DFT results

* amorphous HfO2 with 6.7 OH/nm², reaction HfCl4 → HfCl3* + Cl* at a full inhibitor layer of pivalic acid (bound by tBuCOOH + OH* → C5H9O2* + H2O; 3.3 per nm²), less one molecule per cell,, 1.19 nm² cell: ωB97M-V//r²SCAN+rVV10 (remark: not checked against measurements; in the adsorbed product the ligand only bridges to the surface; one patch of a glass that a learned potential made) reaction energy (from the separated reactants to the adsorbed products) -2.29 eV
* amorphous SiO2 with 4.1 OH/nm², GaCl3 adsorbed on a full inhibitor layer of (dimethylamino)trimethylsilane (bound by SiMe3(NMe2) + H* → SiC3H9* + C2H7N; 2.8 per nm²), 1.45 nm² cell: r²SCAN+rVV10 (remark: one patch of a glass that a learned potential made; the slab has a lower form) shortest distance from the molecule's Ga to an inhibitor's C 2.39 Å, height of the precursor's Ga above the undisturbed layer's top heavy atom 0.1 Å, net Bader charge of the adsorbed molecule -0.11 e
* TiN(111) slab with NH groups filling all the positions that would continue the N sublattice, reaction N-H* + MoOCl4 → N-MoOCl3* + HCl, 0.93 nm² cell: r²SCAN+rVV10 length of the new Mo-N bond in the product 2.22 Å
* bare Ru(0001) surface, HfCl4 adsorbed on a full inhibitor layer of (dimethylamino)dimethyl(3,3,3-trifluoropropyl)silane (bound by SiMe2(C2H4CF3)(NMe2) → SiC7H15NF3* + ½ H2; 1.9 per nm²), less one molecule per cell,, 1.57 nm² cell, gas at 10 Pa: transition-state theory on r²SCAN+rVV10 (remark: not checked against measurements; with estimated vibrations) log10 of the equilibrium fractional coverage by the intact molecule, ignoring reactions (250 °C) 0.0
* bare Mo(110), reaction MoO2Cl2 → MoOCl2* + O* at a full inhibitor layer of hexanethiol (bound by HexSH → C6H13S* + ½ H2; 5.9 per nm²), less one molecule per cell,, 1.54 nm² cell: rev-vdW-DF2//r²SCAN+rVV10 (remark: not checked against measurements; the inhibitors move aside, over an unknown barrier; the reference layer relaxed to a lower form) reaction energy (from the separated reactants to the adsorbed products) -3.65 eV
* bare W(110), MoCl5 adsorbed on a full inhibitor layer of benzoic acid (bound by PhCOOH → C7H5O2* + ½ H2; 2.0 per nm²), less one molecule per cell,, 1.48 nm² cell, gas at 10 Pa: transition-state theory on rev-vdW-DF2//r²SCAN+rVV10 (remark: not checked against measurements; with estimated vibrations) log10 of the equilibrium fractional coverage by the intact molecule, ignoring reactions (400 °C) 0.0
* Cu2O(100) with 5.6 bridging OH per nm² (a model of copper's native oxide), carrying the product of O-H* + Mo(NtBu)2(NMe2)2 → O-Mo(NtBu)2(NMe2)* + HNMe2, reaction Mo(NtBu)2(NMe2)* + H2 → MoH(NtBu)2* + HNMe2, 1.43 nm² cell: optB88-vdW//r²SCAN+rVV10 (remark: not checked against measurements) reaction energy (from the separated reactants to the adsorbed products) 0.03 eV, reaction energy (from the separated reactants to the separated products) 1.00 eV, desorption energy of the gaseous product 0.97 eV
* amorphous MoO3 with 4.1 OH per nm² (a model of molybdenum's native oxide), H2 adsorbed on a full inhibitor layer of aniline (bound by aniline + OH* → C6H6N* + H2O; 2.7 per nm²), 1.46 nm² cell: transition-state theory on HSE06-D3(BJ)//r²SCAN+rVV10 (remark: r2SCAN+rVV10 missed its lab check on layers' densities and losses; one patch of a glass that a learned potential made) log10 of the rate constant of molecular desorption in s⁻¹ (150 °C) 12.2, log10 of the rate constant of molecular desorption in s⁻¹ (250 °C) 12.2, log10 of the rate constant of molecular desorption in s⁻¹ (350 °C) 12.2, log10 of the rate constant of molecular desorption in s⁻¹ (450 °C) 12.2
* hydroxylated (0001) surface of hexagonal La2O3 with 10.0 OH groups per nm², reaction HfCp(NMe2)3 → Hf(C5H5)(NMe2)2* + NMe2* (HfCp(NMe2)3 = (cyclopentadienyl)tris(dimethylamido)hafnium), 1.20 nm² cell: optB88-vdW//r²SCAN+rVV10 (remark: not checked against measurements; the slab has a lower form; the surface has many forms, and lower ones may exist) reaction energy (from the separated reactants to the adsorbed products) -1.94 eV
* bare Rh(111) surface, reaction MoO2Cl2 → MoO2Cl* + Cl* at a full inhibitor layer of aniline (bound by aniline → C6H6N* + ½ H2; 3.0 per nm²), less one molecule per cell,, 0.99 nm² cell, gas at 10 Pa: transition-state theory on r²SCAN+rVV10 (remark: not checked against measurements; r2SCAN+rVV10's magnetism here may be an artefact; the product can fall back, so it assumes a further step that takes 1 s; with estimated vibrations) log10 of the net rate per site in s⁻¹, ignoring competing reactions (250 °C) -8.7, log10 of the net rate per site in s⁻¹, ignoring competing reactions (400 °C) -6.7, log10 of the net rate per site in s⁻¹, ignoring competing reactions (550 °C) -5.5
* bare Cu(111), reaction SiMe2Cl2 → SiMe2Cl* + Cl* (SiMe2Cl2 = dichlorodimethylsilane), 0.88 nm² cell: rev-vdW-DF2//r²SCAN+rVV10 (remark: not checked against measurements) reaction energy (from the separated reactants to the adsorbed products) -0.70 eV
* native-oxide model for ruthenium consisting of a disordered RuO2 layer on Ru(0001) with 3.8 OH per square nanometre, H2O adsorbed on a full inhibitor layer of (dimethylamino)trimethylsilane (bound by SiMe3(NMe2) + H* → SiC3H9* + C2H7N; 2.5 per nm²), 1.57 nm² cell, gas at 10 Pa: transition-state theory on optB88-vdW//r²SCAN+rVV10 (remark: r2SCAN+rVV10 missed its lab check on layers' densities and losses; its electronic state is in doubt; one patch of a glass that a learned potential made) log10 of the equilibrium fractional coverage by the intact molecule, ignoring reactions (250 °C) -5.7
* OH/H-terminated Si(100)-(2×1) (one of each per dimer, all OH on the same side of the dimer row), reaction Ru(tmm)(CO)3 → Ru(tmm)(CO)2* + CO (Ru(tmm)(CO)3 = tricarbonyl(trimethylenemethane)ruthenium) at a full inhibitor layer of (dimethylamino)trimethylsilane (bound by SiMe3(NMe2) + H* → SiC3H9* + C2H7N; 3.4 per nm²), less one molecule per cell,, 1.18 nm² cell: HSE06-D3(BJ)//r²SCAN+rVV10 (remark: not checked against measurements; from a constrained structure, not a true saddle) transition-state energy (relative to the separated reactants) 1.24 eV, activation barrier (from the adsorbed state) 2.02 eV, shift of the transition-state energy by the inhibitor (inhibited less uninhibited surface, each at its best site) 0.09 eV
* pristine cubic TaN(100), distorted, reaction Ru(dmbd)(CO)3 → RuC9H10O3* (in which its C bonds to the surface's N; Ru(dmbd)(CO)3 = tricarbonyl(2,3-dimethylbutadiene)ruthenium), 1.54 nm² cell: r²SCAN+rVV10 (remark: a structure isn't fully relaxed; the ideal slab's distortion is peculiar to this cell) Bader charge of the reacting N atom at the transition state -1.45 e, Bader charge of the reacting C atom at the transition state 0.37 e
* bare WC(0001) with W termination, reaction C4H12NSi* → CH3* + C3H9NSi* at a full inhibitor layer of (dimethylamino)trimethylsilane (bound by SiMe3(NMe2) → SiC4H12N* + CH3*; 1.1 per nm²), 0.88 nm² cell: transition-state theory on rev-vdW-DF2//r²SCAN+rVV10 (remark: r2SCAN+rVV10 missed its lab check on layers' densities and losses; with estimated vibrations) Arrhenius activation energy of the forward reaction (250 °C) 0.86 eV, log10 of the rate constant of the forward reaction in s⁻¹ (250 °C) 4.8, log10 of the forward rate per site in s⁻¹, ignoring the reverse reaction (250 °C) 4.8
* bare Co(0001) surface, reaction [C2H5O]* + MoCl5 → Cl* + [C2H5O]MoCl4* at a full inhibitor layer of ethanol (bound by EtOH → C2H5O* + ½ H2; 5.4 per nm²), 1.47 nm² cell: r²SCAN+rVV10 Bader charge of the reacting Co atom at the transition state 0.15 e, Bader charge of the reacting O atom at the transition state -1.17 e, Bader charge of the reacting Mo atom at the transition state 1.27 e, Bader charge of the reacting Cl atom at the transition state -0.57 e
* amorphous Si3N4 film surface with NH2 and NH site densities of 4.3 and 4.3 nm⁻², respectively, bis(1-dimethylamino-2-propoxo)copper adsorbed, 2.33 nm² cell: ωB97M-V//r²SCAN+rVV10 (remark: not checked against measurements; one patch of a glass that a learned potential made; the slab has a lower form) molecular adsorption energy (negative if bound) -1.44 eV
* Si0.5Ge0.5(100)-p(2×2) (bare surface, buckled dimers), reaction Si3H8 → SiH(SiH3)2* + H*, 1.22 nm² cell: HSE06-D3(BJ)//r²SCAN+rVV10 (remark: not checked against measurements; one random arrangement of the alloy) reaction energy (from the separated reactants to the adsorbed products) -2.75 eV
* hydroxylated m-ZrO2(-111), bridging OH coverage 4.5 nm⁻², reaction [C4H10O3P]H* + Hf(NMe2)4 → [C4H10O3P]Hf(NMe2)3* + HNMe2 (Hf(NMe2)4 = tetrakis(dimethylamido)hafnium) at a full inhibitor layer of butylphosphonic acid (bound by BuPO3H2 + OH* → PC4H10O3* + H2O; 4.5 per nm²), less one molecule per cell,, 1.33 nm² cell: rev-vdW-DF2//r²SCAN+rVV10 (remark: not checked against measurements; the reference layer relaxed to a lower form; the top may be a constrained point on the way into the layer) transition-state energy (relative to the separated reactants) -0.54 eV, activation barrier (from the adsorbed state) 0.25 eV
* amorphous Ta2O5 with 4.7 OH nm⁻² after the reaction O-H* + MoO2Br2 → O-MoO2Br* + HBr, reaction MoO2Br* + H2 → MoHO2* + HBr, 1.27 nm² cell, gas at 10 Pa: transition-state theory on HSE06-D3(BJ)//r²SCAN+rVV10 (remark: not checked against measurements; one patch of a glass that a learned potential made; the precursor's own reaction is doubtful; the slab has a lower form) log10 of the reverse rate constant in s⁻¹ (250 °C) 8.5, Arrhenius activation energy of desorption of the gaseous product (250 °C) 0.36 eV, log10 of the rate constant of desorption of the gaseous product in s⁻¹ (250 °C) 11.3, log10 of the reaction probability per collision (250 °C) -16.7
* wurtzite CoO(0001) with 5.7 bridging OH per nm² (a model of cobalt's native oxide), reaction Ru(tmm)(CO)3 → Ru(tmm)(CO)2* + CO (Ru(tmm)(CO)3 = tricarbonyl(trimethylenemethane)ruthenium) at a full inhibitor layer of butanethiol (bound by BuSH + OH* → C4H9S* + H2O; 5.7 per nm²), 1.40 nm² cell, gas at 10 Pa: transition-state theory on r²SCAN+rVV10 (remark: not checked against measurements; a structure isn't fully relaxed; from a constrained structure, not a true saddle; with estimated vibrations) log10 of the prefactor of the reaction from the adsorbed state in s⁻¹ (250 °C) 13.0, log10 of the rate constant of the reaction from the adsorbed state in s⁻¹ (250 °C) -62.0
* bare TiSi2(001) in the C54 phase, tris(acetylacetonato)ruthenium adsorbed, 1.57 nm² cell, gas at 10 Pa: transition-state theory on r²SCAN+rVV10 (remark: not checked against measurements; crowded by its periodic images; the adsorbed molecule has a nearly broken bond; the slab has a lower form) log10 of the equilibrium fractional coverage by the intact molecule, ignoring reactions (250 °C) 0.0
* hydroxylated rutile SnO2(110) (4.7 terminal and 4.7 bridging OH per nm²), reaction O-[C3H9Si]* + MoO2Cl2 → O-MoO2Cl* + [C3H9Si]Cl at a full inhibitor layer of (dimethylamino)trimethylsilane (bound by SiMe3(NMe2) + H* → SiC3H9* + C2H7N; 2.3 per nm²), 1.29 nm² cell: rev-vdW-DF2//r²SCAN+rVV10 (remark: not checked against measurements; sensitive to the slab's thickness) reaction energy (from the separated reactants to the adsorbed products) -0.12 eV, reaction energy (from the separated reactants to the separated products) 0.20 eV